Computed values

r2SCAN run on SrCuAlSe3 (P21/m) finished: average electron effective mass = 0.65 m_0
r²SCAN+rVV10 run on Cs2AcBiSe4 (P2/m, monoclinic) finished: average electron effective mass = 0.36 m_0
r²SCAN+rVV10 run on C15H10ClN3O5 (P-1) finished: average electron effective mass = 8.00 m_0
r2SCAN run on YbP2N4 (Cc, monoclinic) finished: average electron effective mass = 1.00 m_0
r2SCAN run on Ba3Ga2O6 (I4/mmm, tetragonal) finished: average electron effective mass = 0.42 m_0
r²SCAN+rVV10 run on TlMgAuSe2 (P2/c, monoclinic) finished: average electron effective mass = 0.42 m_0
r²SCAN+rVV10 run on C6H10ClN3 (C2/c, monoclinic) finished: average electron effective mass = 9.80 m_0
r²SCAN+rVV10 run on CsRbNaAs (P6_3mc, hexagonal) finished: average electron effective mass = 0.18 m_0
r²SCAN+rVV10 run on C17H13BrO2Se (P-1, triclinic) finished: average electron effective mass = 2.20 m_0
r2SCAN run on Rb3(O2)2F (Immm, orthorhombic) finished: average electron effective mass = 6.90 m_0
r2SCAN run on NiZr2S4 (Cm, monoclinic) finished: average electron effective mass = 0.85 m_0
r2SCAN run on Tl2Se2O5 (P1, triclinic) finished: average electron effective mass = 1.20 m_0